Computed values

MoNi3Pt in P-1 / r2SCAN / density of states at the Fermi level with spin-orbit coupling 1.07 per eV per atom
Bi3SbO7 in C2221 / r²SCAN shifted to the HSE06 gap + SOC / RI (long-wavelength limit) 2.40 / optical dielectric constant 5.77 / RI at 589 nm 2.54 / birefringence in the long-wavelength limit 0.040 / Δn at 589 nm 0.038 / νd 12
CaYCu in I4mm / r2SCAN / magnetic moment at the Ca site 0.07 μ_B / magnetic moment at the Y site 0.05 μ_B
UIBr2 in Cmcm / r²SCAN+rVV10 / mean atomic volume 32.4 Å³/atom
MnGaGe in P4/nmm / r2SCAN / elastic stiffness constant C11 105 GPa / elastic stiffness constant C12 57.3 GPa / elastic stiffness constant C13 48.3 GPa / elastic stiffness constant C33 182 GPa / elastic stiffness constant C44 53.2 GPa / elastic stiffness constant C66 39.6 GPa
SrPbSiO4 in P212121 / r2SCAN / distance to the convex hull 0.0 meV atom⁻¹ / crystal binding energy relative to isolated atoms 5.65 eV/atom / volumetric mass density 6.26 g/cm^3 / heat of formation with spin-orbit effects included -2.661 eV/atom
HfZrBiSb in P-6m2 / r²SCAN+rVV10 / 6p orbital population per Bi atom (occupied states) 3.6 / centre of gravity of the occupied Bi 6p states with respect to the Fermi energy -3.14 eV / 5s orbital population per Sb atom (occupied states) 1.5 / centre of gravity of the occupied Sb 5s states with respect to the Fermi energy -10.54 eV / 5p orbital population per Sb atom (occupied states) 3.7 / centre of gravity of the occupied Sb 5p states with respect to the Fermi energy -3.87 eV
ZrNb2Al2 in P4/mbm / r2SCAN / ωp 4.06 eV / square root of the mean-square Fermi velocity 4.42 ×10⁵ m/s / ρλ 13.6 ×10⁻¹⁶ Ω m² / ωp,min 2.77 eV / Drude plasma energy (maximum over directions) 5.84 eV / product of bulk resistivity and mean free path (ρ0λ) along the optimal axis 6.79 ×10⁻¹⁶ Ω m²